Crystal & Symmetry & Case & Functional & Remark & Result \\
\hline
GaN (wurtzite), Ca content 8.33% and Zr content 8.33% of cation sites & - & (0001)-oriented film at -2% biaxial strain, single Ga$_{40}$Ca$_4$Zr$_4$N$_{48}$ special quasirandom structure & r2SCAN+rVV10 & - & average volume per cation 23.53 Å³; c/a lattice parameter ratio 1.657; mean u parameter 0.3752; in-plane film stress, averaged over the two in-plane directions (tensile > 0) -7.4 GPa \\
the aqueous conversion of [PbCl2(H2O)] (trigonal pyramidal, singlet) to [PbCl2] (bent, singlet) & - & balanced by liquid water & LC-ωPBE-D3(BJ)/SMD//B3LYP-D4 with no outer waters & not checked against measurements & standard ΔG at 25 °C 7.6 kJ mol⁻¹ \\
otherwise bare Ge(001)-2×1 with one Sn atom paired with the first atom in its dimer & - & reaction Cl* + H* → HCl(g) (recombinative desorption) at neighbouring atoms of two dimers in one row (Ge-Cl and Ge-H), lateral cell area of 2.56 nm² & r2SCAN+rVV10 & this method missed its lab check on barriers & energy barrier 1.42 eV; E$_b$,rev referenced to the adsorbed products 0.01 eV; overall activation energy, largest rise from any state to a later one, with desorption included 1.82 eV \\
cubic W & Im$\bar{3}$m, no. 229 & Mg–vacancy pair (VW–MgW), at the energy minimum of the migration path & DFT (PBEsol) & this method missed its lab check & relaxation volume ΔV$_{rel}$ -4.6 Å³ \\
reaction Al(iPr-amd)* → Al* + iPr-amd* on Al/Co-terminated CoAl(110) & - & iPr-amd: N,N'-diisopropylacetamidinate & rev-vdW-DF2 & the program warned about an electronic state; DFT didn't follow the whole path & Al-N bond length in the transition state (breaking bond) 2.78 Å; magnitude of the imaginary frequency at the transition state in the rigid-slab approximation 148 1/cm; net Bader charge of the adsorbate at the transition state 0.05 e; ΔE$_{ZPE}$‡ for the forward reaction -0.04 eV \\
amorphous multicomponent oxide with In, Ga and Zn cations in a mole ratio of 1:3:2 & - & Zn atom (bonded to 4 O at 1.87 to 2.03 Å), quenched sample no. 5, free of defects & r2SCAN with semicore states & such values missed their lab check; a learned potential made the glass & C_Q(⁶⁷Zn) -17.4 MHz \\
the gas-phase dissociative ionization e⁻ + GaH2(OSiMe3) → GaH2⁺ + OSiMe3 + 2 e⁻ & - & - & ωB97M-V//ωB97X-D3(BJ) & not checked against measurements & thermochemical threshold at 0 K 11.68 eV \\
gaseous V(vinyl)Cl3 & - & name: trichloro(vinyl)vanadium & ωB97X-D3(BJ) & - & vibrational zero-point energy 1.246 eV \\
AlN (wurtzite), Zn content 16.7% and Hf content 16.7% of cation sites & - & (0001)-oriented film at +3% biaxial strain, single Al$_{32}$Zn$_8$Hf$_8$N$_{48}$ special quasirandom structure, monodomain & r2SCAN+rVV10 & this method missed its lab check & piezoelectric modulus d$_{33}$,f of a laterally clamped film along the surface normal 15.34 pm/V \\
wurtzite GaN with In on 16.7% of the cation sites & - & (0001) film at -2% biaxial strain, one quasi-random Ga40In8N48 cell & DFT-LDA & the same calculation in r2SCAN+rVV10 missed its lab check & high-frequency dielectric constant perpendicular to the c axis 5.88; electronic dielectric constant along [0001] 6.25 \\
orthorhombic Sr$_3$Al$_2$Si$_2$ & Immm, no. 71 & r2SCAN-relaxed structure, a < b < c & r2SCAN with spin–orbit coupling & - & resistivity–mean free path product for transport along a, constant-λ approximation 24.4 ×10⁻¹⁶ Ω m²; ρ₀λ product along b (constant mean free path approximation) 38.6 ×10⁻¹⁶ Ω m²; ρλ along the c axis at constant λ 440 ×10⁻¹⁶ Ω m²; ρ$_{0λ}$ from the directionally averaged conductivity in the constant-mean-free-path approximation 43.4 ×10⁻¹⁶ Ω m² \\
4H-SiC & - & F on the C site (FC), 2b site, CN = 4 (Si), d$_{avg}$ = 1.88 Å & DFT (r2SCAN) & - & Bader charge on F for defect charge state q = +3 -0.91 e; Bader charge on F for defect charge state q = +2 -0.97 e; Bader charge on F for defect charge state q = +1 -1.00 e; Bader charge on F for defect charge state q = 0 -0.96 e; Bader charge on F for defect charge state q = -1 -0.95 e \\